Computed values

## 3R-MoS2 (space group R3m), In on Mo's site
HSE06 results
distance between In and its nearest neighbor S in the 0 charge state: 2.56 Å
off-center displacement of In (charge state 0): 0.02 Å
distance between In and its nearest neighbor S in the -1 charge state: 2.54 Å
off-center displacement of In (charge state -1): 0.03 Å
distance between In and its nearest neighbor S in the -2 charge state: 2.53 Å
off-center displacement of In (charge state -2): 0.02 Å